Formula & Space group & System & Method & Energy of formation [eV per atom] & lab value \\
\hline
LiRh2Ga & Fm-3m & - & PBE & -0.51 & - \\
monoclinic Cs$_3$HS$_2$O$_8$ & C2/m, No. 12 & - & r2SCAN & -1.86 & - \\
cubic LiRhH$_3$ & Pm$\bar{3}$m, No. 221 & - & r2SCAN & -0.37 & - \\
Tl2TiBr6 & P4/mnc & - & r2SCAN+rVV10 & -1.21 & - \\
NiIrF6 & R-3 & - & r2SCAN+U & -1.92 & - \\
Cs3CuCoO5 & P-1 & - & r2SCAN & -1.26 & - \\
Ni6Cd2CN & P4/mmm & - & r2SCAN & -0.04 & - \\
MgMnVTe3 & P-6m2 & - & r2SCAN+rVV10 & -0.71 & - \\
B9O13Cl & P21 & - & r2SCAN+rVV10 & -2.47 & - \\
trigonal Ca$_{18}$B$_7$N$_7$F$_{36}$ & P3, No. 143 & - & r2SCAN & -3.62 & - \\
trigonal Mn$_3$O$_8$ & P$\bar{3}$, No. 147 & - & r2SCAN+U & -1.13 & - \\
rhombohedral MnScO$_3$ & R$\bar{3}$, No. 148 & - & r2SCAN+U & -2.90 & - \\
NaCaSi4 & I-4m2 & - & r2SCAN & -0.13 & - \\
monoclinic KGd$_3$S$_5$ & C2/m, No. 12 & - & PBE & -1.98 & - \\
Ni6AlSe2 & I-4m2 & no spin & PBE & -0.29 & - \\
rhombohedral calcium hafnate & R$\bar{3}$, No. 148 & - & HSE06 & -3.45 & CaHfO3 (Pnma): formation enthalpy = -425.1 kcal/mol (298 K) \\